{"formula": "tetragonal BeCdSi2P4", "sg": "I-4, no. 82", "xc": "r²SCAN", "hole mass (harmonic mean over directions) [m_e]": 0.321}
{"formula": "hexagonal SrTiO3", "sg": "P6_3/mmc, no. 194", "case": "biaxial ε∥ = +1.2%, (0001) plane", "xc": "r2SCAN+D3(BJ)", "hole mass (harmonic mean over directions) [m_e]": 1.509, "energy relative to the unstrained cell [meV/atom]": 3.589, "mean in-plane stress, positive in tension [GPa]": 3.846}
{"formula": "monoclinic Rb2K3Cl5", "sg": "C2/m, no. 12", "case": "biaxial ε∥ = -2%, (001) plane", "xc": "PBEsol", "remark": "doubtful", "hole mass (harmonic mean over directions) [m_e]": 1.291}
{"formula": "orthorhombic GeO", "sg": "Cmc2_1, no. 36", "xc": "GLLB-SC", "hole mass (harmonic mean over directions) [m_e]": 1.188}
{"formula": "hexagonal YLaCl6", "sg": "P-6, no. 174", "xc": "PBEsol", "remark": "doubtful", "hole mass (harmonic mean over directions) [m_e]": 1.780}
{"formula": "trigonal CsAu3Se2", "sg": "P-3m1, no. 164", "xc": "PBEsol", "hole mass (harmonic mean over directions) [m_e]": 0.408, "shear modulus (Hill average) [GPa]": 6.32, "Young's modulus (Hill average) [GPa]": 16.38, "elastic constant C11 [GPa]": 27.96, "elastic constant C12 [GPa]": 11.19}
{"formula": "monoclinic SnGe3Si2N8", "sg": "Pm, no. 6", "xc": "PBE", "hole mass (harmonic mean over directions) [m_e]": 2.475}
{"formula": "orthorhombic ScPb2TaO6", "sg": "Pmm2, no. 25", "xc": "PBE", "remark": "doubtful", "hole mass (harmonic mean over directions) [m_e]": 0.576}
{"formula": "monoclinic CdSnO3", "sg": "C2/m, no. 12", "xc": "LAK", "remark": "doubtful", "hole mass (harmonic mean over directions) [m_e]": 1.631}
{"formula": "SrSnBr4", "sg": "P4/nmm", "xc": "rVV10", "hole mass (harmonic mean over directions) [m_e]": 1.038}
{"formula": "SnSiO4", "sg": "R-3m", "case": "at 4 GPa", "xc": "r²SCAN", "remark": "doubtful", "hole mass (harmonic mean over directions) [m_e]": 3.771}
{"formula": "clinoenstatite-type MgGeO3", "case": "at 4.5 GPa", "xc": "PBE", "hole mass (harmonic mean over directions) [m_e]": 2.038}
{"formula": "SnGeSeTe", "sg": "Pmn21", "case": "+3% biaxial strain in the (010) plane, other dimensions held", "xc": "rev-vdW-DF2", "hole mass (harmonic mean over directions) [m_e]": 0.294, "energy relative to the unstrained cell [meV/atom]": 11.94, "mean in-plane stress, positive in tension [GPa]": 2.179}
{"formula": "NaPSe2", "sg": "C2/m", "xc": "PBE", "hole mass (harmonic mean over directions) [m_e]": 1.498}
{"formula": "rhombohedral C3Si2", "sg": "R3m, no. 160", "case": "biaxial ε∥ = +0.5%, (0001) plane", "xc": "GFN1-xTB (tight binding)", "hole mass (harmonic mean over directions) [m_e]": 0.941}
{"formula": "Bi2ScSbSe2Te4", "case": "2D form", "xc": "GLLB-SC", "hole mass (harmonic mean over directions) [m_e]": 0.557}
{"formula": "tetragonal BaHI", "sg": "P4/nmm, no. 129", "case": "under +2.25% shear between [100] and [001]", "xc": "LDA", "hole mass (harmonic mean over directions) [m_e]": 0.648, "energy relative to the unstrained cell [meV/atom]": 0.862, "shear stress [GPa]": 0.469}
{"formula": "BaMgTe2O7", "sg": "Ama2", "case": "+3% uniaxial strain along [100], other dimensions held", "xc": "r²SCAN", "remark": "doubtful", "hole mass (harmonic mean over directions) [m_e]": 2.114}
{"formula": "orthorhombic perovskite SrZrO3", "sg": "Pnma, no. 62", "case": "-3% strain applied along the [010] axis", "xc": "r²SCAN", "remark": "doubtful: two programs disagree under PBEsol", "hole mass (harmonic mean over directions) [m_e]": 4.554}
{"formula": "orthorhombic HfZrSi2O8", "sg": "C222, no. 21", "xc": "PBE", "remark": "doubtful", "hole mass (harmonic mean over directions) [m_e]": 5.091}
{"formula": "tetragonal Zn4SnSiO8", "sg": "I-4, no. 82", "xc": "PBE", "remark": "doubtful", "hole mass (harmonic mean over directions) [m_e]": 3.795}
{"formula": "orthorhombic Ge4Se3S", "sg": "Cmc2_1, no. 36", "xc": "rev-vdW-DF2", "hole mass (harmonic mean over directions) [m_e]": 0.367, "energy relative to the Pm order [meV/atom]": -0.516}
{"formula": "W4Se3Te5", "sg": "P3m1", "case": "-0.8% biaxial strain in the (0001) plane", "xc": "PBE", "remark": "doubtful", "hole mass (harmonic mean over directions) [m_e]": 1.654}
{"formula": "trigonal MgCdZnS3", "sg": "P3m1, no. 156", "xc": "PBEsol", "remark": "doubtful", "hole mass (harmonic mean over directions) [m_e]": 0.633}
{"formula": "monoclinic ZrSiO4", "sg": "P2_1/c, no. 14", "xc": "PBE", "remark": "doubtful", "hole mass (harmonic mean over directions) [m_e]": 2.359}
{"formula": "monoclinic Al2TaVO8", "sg": "Cm, no. 8", "xc": "PBE", "hole mass (harmonic mean over directions) [m_e]": 3.275}
{"formula": "cubic KMgLaTeO6", "sg": "F-43m, no. 216", "xc": "PBE", "remark": "doubtful", "hole mass (harmonic mean over directions) [m_e]": 1.254}
{"formula": "RbKCd2F6", "sg": "Fm-3m", "xc": "r²SCAN", "remark": "doubtful", "hole mass (harmonic mean over directions) [m_e]": 0.952}
{"formula": "hexagonal Y2InGaO6", "sg": "P-6m2, no. 187", "xc": "PBE", "hole mass (harmonic mean over directions) [m_e]": 1.178}
{"formula": "CsSbP2O8", "sg": "P-3", "case": "-0.8% uniaxial strain along [0001]", "xc": "optB88-vdW", "hole mass (harmonic mean over directions) [m_e]": 2.458, "energy relative to the unstrained cell [meV/atom]": 0.058, "uniaxial stress, positive in tension [GPa]": -0.074}
{"formula": "orthorhombic Cd3HgS2Se2", "sg": "Pmm2, no. 25", "case": "biaxial ε∥ = +0.75%, (100) plane", "xc": "PBEsol", "remark": "doubtful: the gap is so narrow that the bands may be inverted", "hole mass (harmonic mean over directions) [m_e]": 0.086}
{"formula": "tetragonal BaSnBr4", "sg": "P4/nmm, no. 129", "xc": "rVV10", "hole mass (harmonic mean over directions) [m_e]": 1.038}